{"compound": "diffusion of the interstitial B along the (211) twin boundary in C11b WSi2", "method": "GGA-PBEsol", "remark": "not checked against measurements; some host atoms leave their sites in the lowest form", "migration barrier along [1-20] [eV]": 1.02, "migration barrier along [21-5] [eV]": 1.02, "lowest-direction migration energy relative to bulk [eV]": -0.52, "migration barrier in the easiest direction minus the bulk's, plus the segregation energy [eV]": -2.07}
{"compound": "cubic AlSc", "space_group": "Pm-3m", "system": "copper diffusing by the vacancy mechanism, on Al's site, paired with a vacancy of Al", "method": "RPBE on r²SCAN geometries", "remark": "not checked against measurements; the whole cell distorts, so it may depend on the cell's size; activation energies built on it missed their lab check", "3D migration barrier [eV]": 2.37, "highest transition-state energy among the impurity hops, referenced to the ground-state impurity–vacancy complex [eV]": 2.37}
{"compound": "hexagonal B2Hf", "space_group": "P6/mmm", "system": "zirconium diffusing by the vacancy mechanism, on Hf's site, paired with a vacancy of Hf", "method": "r²SCAN", "remark": "not checked against measurements; activation energies built on it missed their lab check", "migration energy in the (001) plane [eV]": 6.65, "Em (3D), upper bound [eV]": 9.23, "highest transition-state energy among the impurity hops, referenced to the ground-state impurity–vacancy complex [eV]": 6.56}
{"compound": "cubic AlIr", "space_group": "Pm-3m", "system": "zinc diffusing by the vacancy mechanism, on Ir's site, paired with a vacancy of Ir", "method": "r²SCAN", "remark": "not checked against measurements; the ideal crystal is unstable in this method; an upper bound; activation energies built on it missed their lab check", "3D migration barrier [eV]": 4.91, "highest transition-state energy among the impurity hops, referenced to the ground-state impurity–vacancy complex [eV]": 1.14}